DFT results

| crystal | space group | system | method | remark | result |
|---|---|---|---|---|---|
| aqueous cleavage of the Si-Si bond of Si(NH2)3-SiH3 (a cluster model of silicon-rich nitride) by HF | - | 3 extra explicit H2O, [etchant] = 1 M, associative pathway | r²SCAN-D4/SMD//B3LYP-D4 | this method missed its lab check | G(product complex) − G(separated reactants) at 25 °C -153.9 kJ mol⁻¹ |
| an adatom of Te on free-standing monolayer GaTe | - | - | HSE06 | a charge is only barely stable; such values missed their lab check | ε(+1/0) − E_v 0.06 eV; E_c − ε(+1/0) 2.11 eV; CTL (+1/0) w.r.t. vacuum -5.67 eV |
| Al(C3H5O3)(H2O)4²⁺ (aq) | - | octahedral, singlet, ligand bound by 1 alcohol OH and 1 carboxyl O, protonated at coordinated alcohol O; ligand, in any protonation state: L-lactate | ωB97M-V/SMD//B3LYP-D4 with no outer waters | - | partial charge on Al from IAO population analysis 1.54 e; intrinsic atomic orbital charge on the L-lactate ligand -0.46 e; average net charge per water ligand from IAO population analysis 0.23 e; maximum hydrogen IAO charge 0.462 e |
| single interstitial Al atom in a-Ni60Nb40 | - | atom relaxed after insertion at the largest voids, unweighted mean over sites | PBEsol on r²SCAN geometries | not checked against measurements; a learned potential made the glass | dissolution energy relative to bulk Al -0.29 eV; saddle-point energy of the lowest-barrier hop relative to bulk Al 1.31 eV |
| bromellite (beryllium oxide) | - | (V_O–H_i) defect complex, charge -1, atom: Be with 4 O at 1.60 to 1.65 Å, 3.1 Å from the defect | r²SCAN ΔSCF | such values missed their lab check, which had only other elements | change in beryllium 1s binding energy from its perfect-crystal value -0.76 eV; initial-state term of ΔE_B(Be 1s) (defective minus perfect crystal) -0.73 eV; final-state contribution to the Be 1s core-level shift relative to the perfect crystal -0.03 eV |
| H + AlH(CH3)2 → H2 + Al(CH3)2 (abstraction, gas phase) | - | - | transition-state theory with Eckart tunneling on CCSD(T)//ωB97X-D3(BJ) | this method's rates of abstraction were about tenfold off measurements; in ωB97M-V at 300 °C it's limited by collisions, so only an upper bound; overstated, as the saddle lies below the reactants | log₁₀ of the rate coefficient in cm³ molecule⁻¹ s⁻¹ at 100 °C in the high-pressure limit -8.7; log₁₀ of the rate coefficient in cm³ molecule⁻¹ s⁻¹ at 200 °C in the high-pressure limit -8.7; log₁₀ of the rate coefficient in cm³ molecule⁻¹ s⁻¹ at 300 °C in the high-pressure limit -8.9; log₁₀ of the rate coefficient in cm³ molecule⁻¹ s⁻¹ at 400 °C in the high-pressure limit -9.1 |
| substitutional Sn atom in the top layer of Rh(100) | - | - | rev-vdW-DF2 | this method missed its lab check on pure metals | impurity formation energy E_form for Sn in place of Rh, relative to the elemental solids α-Sn and Rh -2.12 eV; E_seg (vs. equivalent site 3.7 Å deep, negative when this site is preferred) -1.66 eV |
| Fe | Im-3m | in shear on (112) along [-1-11], other stresses relaxed | RPBE | the same calculation in PBEsol missed its lab check; functionals differ widely for this metal | ideal shear strength τ_max (first peak of true stress vs. strain) 5.28 GPa |
| a free-standing (110) film of 8 cation layers cut from cubic (fluorite, Fm-3m) CeO2 | - | with 2 × (O replaced by 2 F) on each face per 42 Å² cell | one-shot HSE06 on r²SCAN+rVV10 orbitals and geometries | not checked against measurements; the k-mesh can miss a band edge | energy from the valence band maximum to the vacuum level (average of both surfaces) 9.89 eV |
| amorphous SiO2 surface bearing 4.1 Si-CH3 groups per square nanometer | - | etch step (*O)2Si(CH3)2 + HF(g) + H2O(g) → (*O)SiF(CH3)2 + *OH + H2O(g) (HF breaking the Si-O back bond, with H2O as the proton's relay), Si center, neighbors before reaction O (1.64 Å), O (1.65 Å), C (1.84 Å) and C (1.85 Å), scission of the 1.65 Å bond, 1.45 nm² cell | HSE06-D3(BJ)//r²SCAN+rVV10 | not checked against measurements; a lower adsorbed state, with the proton already passed, may exist; one patch of a glass that a learned potential made; one site of one small amorphous model | pre-reaction coadsorption energy of the two molecules (negative values indicate binding) -1.06 eV |
| gaseous SiHFCl2⁻ | - | doublet, anion of: dichlorofluorosilane | ωB97X-D3(BJ) | - | Hirshfeld spin population on the F atom 0.03; Hirshfeld spin population ρ_spin of each Cl 0.17 |
| the reaction Ni(Cp)* → Ni* + (Cp)* on Al/Ni-terminated NiAl(110) | - | - | harmonic transition-state theory on rev-vdW-DF2 | this method missed its lab check on barriers | log10 k_f(200 °C) in s⁻¹ -5.3; log10 k_f(300 °C) in s⁻¹ -2.1; log10 k_f(400 °C) in s⁻¹ 0.1; log10(k_rev/s⁻¹) at 300 °C, per site at unit coverages 10.1 |
| amorphous indium zinc oxide with an atomic In:Zn ratio of 1:2 | - | O atom (bonded to 1 In and 3 Zn; 3.97 Å from the defect) at an O vacancy (charge 0; the missing O was bonded to 4 In; nearest metals In at 1.7 Å, In at 1.8 Å, In at 2.5 Å, Zn at 2.9 Å and In at 2.9 Å) | HSE06 on r²SCAN geometries | such values missed their lab check; a learned potential made the glass; includes a lasting rearrangement of the glass | C_Q (e²qQ/h) of ¹⁷O -2.86 MHz |
| the transition state of the gas-phase protolysis SiCl4 + HCOOH → SiCl3OCHO + HCl | - | singlet path | ωB97X-D3(BJ) | - | absolute frequency of the imaginary mode 214 cm⁻¹; net charge of the first reactant fragment from Hirshfeld population analysis -0.21 e |
| amorphous phase of InGaZnO4 (270 K/ps quench) | - | O atom (neighbours In at 2.07 Å (which has 6 O), In at 2.07 Å (4 O), In at 2.17 Å (6 O); 3.09 Å from the defect) at an O vacancy (charge +1; the missing O was bonded to 1 In, 1 Ga and 2 Zn; nearest metals Ga at 1.9 Å, In at 2.2 Å, Zn at 2.4 Å, Zn at 2.6 Å and Ga at 3.4 Å) | HSE06 on r²SCAN geometries | a learned potential made the glass; this form is never the stable one in HSE06 | s-orbital spin population in the atom's PAW sphere 0.004 electrons; α minus β p-electron population in the atom's PAW sphere 0.042 electrons |
| clean TiN(100) | - | reaction Hf(NMe2)4 → C8H23HfN4* + H* (by C-H scission, on the surface's metal atoms; Hf(NMe2)4 = tetrakis(dimethylamido)hafnium) at a full inhibitor layer of acetic acid (bound by AcOH → C2H3O2* + ½ H2; 5.6 per nm²), A = 1.78 nm² per cell | rev-vdW-DF2//r²SCAN+rVV10 | not checked against measurements; from a constrained structure, not a true saddle; its electronic state is in doubt | activation barrier from the adsorbed state 3.23 eV |
| amorphous Al2O3 with 7.2 OH/nm² | - | trimethylamine adsorbed, A = 1.11 nm² per cell | transition-state theory on optB88-vdW//r²SCAN+rVV10 | not checked against measurements; one patch of a glass that a learned potential made; the slab has a lower form | Arrhenius activation energy of molecular desorption at 250 °C 1.31 eV; log10 k_des (k_des in s⁻¹) for desorption of the intact molecule at 150 °C 1.7; log10 k_des (k_des in s⁻¹) for desorption of the intact molecule at 250 °C 4.8; log10 k_des (k_des in s⁻¹) for desorption of the intact molecule at 350 °C 6.8; log10 k_des (k_des in s⁻¹) for desorption of the intact molecule at 450 °C 8.2 |
| one W atom on unsupported monolayer 1H-MoS2 with a 21.8° tilt boundary of pentagon-heptagon pairs, S-S bonded | - | adatom at its binding site | r²SCAN+rVV10 | the spin state depends on the k-mesh | atomic moment of tungsten by Hirshfeld analysis 0.00 μB; net magnetic moment (spin) 2 μB |
| a-HfO2 on a-InGa3Zn2O8 | - | O atom (bonded to 2 Ga at 1.87 to 1.89 Å, 1 Zn at 2.13 Å and 1 In at 2.48 Å; 2.8 Å from the defect's centre; 5.0 Å into the amorphous InGa3Zn2O8 from the interface) at an O vacancy (charge +2; 2.5 Å into the amorphous InGa3Zn2O8 from the interface) in a stack | HSE06 ΔSCF | atoms' shifts narrowly missed their lab check; one small model of the interface; includes a wider rearrangement of the stack | E_B − ⟨E_B⟩ for O 1s (average taken inside the amorphous InGa3Zn2O8 without the defect) 1.07 eV |
| antiparallel bilayer of HfS2 on H-MoTe2 sliding from AbA BaC to AbA CbA stacking | - | stacking sequence read from the bottom up, capital letters denote anions, lattice-matched by strain | r²SCAN+rVV10 | not checked against measurements | lattice parameter 3.581 angstrom; biaxial strain of the H-MoTe2 layer 1.26 %; in-plane biaxial strain of the HfS2 layer -1.28 % |
| monoclinic hafnium oxide | P21/c, #14 | (Mg_Hf–V_O) defect complex, charge +1, spin 1/2, on the O site with 3 Hf at a mean 2.08 Å, about C1 symmetry, nucleus: Hf with 7 O at 2.04 to 2.28 Å, 2.28 Å from the atom with the most spin | r²SCAN on HSE06 geometries | this charge is never the stable one; the isotropic part lacks core polarization | ¹⁷⁷Hf isotropic hyperfine parameter a_iso -15.8 MHz; ¹⁷⁷Hf anisotropic hyperfine parameter b (A∥ = a + 2b) -0.29 MHz |
| the gas-phase silylation TaBr5 + Si2H6 → Ta(SiH3)Br4 + SiH3Br | - | - | PBE0-D3(BJ) on a saddle from the learned potential OrbMol-v2 | not checked against measurements; DFT didn't confirm this saddle | electronic energy of the singlet transition state relative to the separated reactants 106.2 kJ mol⁻¹ |
| F on O's site in a stack of monoclinic ZrO2(010) between TiN(001) electrodes | - | 2.0 Å from the electrode's outer plane at interface 1, at a site bonded to 1 Ti + 2 Zr, 9.2×10¹³ per cm² | LAK | one site in one model; the oxide holds a little charge at the Fermi level; only its sign was checked against measurements | Δφ_bn (positive if EWF rises) -0.09 eV |
| gas-phase reaction HCl + Si(OH)(OSiH3)3 → H2O + SiCl(OSiH3)3 | - | second reactant: a molecular model of a lone silanol; surface modeled: silica | PW6B95-D3(BJ)//ωB97X-D3(BJ) | not checked against measurements | enthalpy of activation at 298 K (singlet pathway, from separated reactants) 74.5 kJ mol⁻¹ |